Simulation summary

Within r2SCAN+rVV10, an unsupported (010) nanosheet comprising 6 cationic layers of m-ZrO2 (P21/c) (clean surface) (remark: not checked against measurements; the k-mesh can miss a band edge) is found to have an ionisation energy (mean of both faces) of 8.17 eV, an electron affinity (mean of both faces) of 4.15 eV and a calculated band gap (counting any surface states) of 4.01 eV.
a free-standing (111) film of 5 cation layers cut from polar orthorhombic (Pca21) HfO2 (polar axis c, at -3% biaxial strain, bare, faces named by its polarization as cut) was studied in r2SCAN+rVV10 (remark: not checked against measurements; the film left that phase as it relaxed, and what it became depends on the search; the k-mesh can miss a band edge), where its ionisation energy (polarization's positive face) equals 7.48 eV, its ionisation energy (polarization's negative face) equals 7.49 eV, its electron affinity (polarization's positive face) equals 2.64 eV, its electron affinity (polarization's negative face) equals 2.65 eV and its calculated band gap (counting any surface states) equals 4.84 eV.